Calculated properties

Formula & Case & Method & Remark & Stable charge with the Fermi level at the VBM of orthorhombic Hf0.5Zr0.5O2 [e] & Stable charge with the Fermi level at the CBM of orthorhombic Hf0.5Zr0.5O2 [e] \\
\hline
O-vacancy defect near the Hf$_{0.5}$Zr$_{0.5}$O$_2$(100) (orthorhombic)/SiO$_2$ (amorphous) interface & at a depth of 0.3 Å in orthorhombic Hf$_{0.5}$Zr$_{0.5}$O$_2$, measured from interface 1 & TASK & one site in one model; shallow levels aren't counted & 2 & -2 \\